We ran r²SCAN with HSE06 band edges on a vacant Ta site in terbium tantalate (space group C2/c, no. 15) and found that its zero-phonon energy for electron capture at a centre of charge -1 is 3.08 eV, its reorganisation energy λ for electron capture by a centre of charge -1 is 1.19 eV, its E_em (radiative e⁻ capture, initial charge -1) is 1.88 eV and its FWHM at 300 K of the luminescence from electron capture by a centre of charge -1 is 0.85 eV.

When Ni replacing Nb in Cu6TaNbSe8 (space group F-43m, no. 216) is calculated with r²SCAN with HSE06 band edges, the no-phonon line energy for hole trapping by the defect in charge state -1 is 1.31 eV, the E_rel (h⁺ capture at q = -1) is 0.06 eV, the vertical emission energy for radiative hole capture by the -1 state is 1.25 eV and the luminescence band width at 300 K for capture of a hole by the defect with charge -1 is 0.13 eV.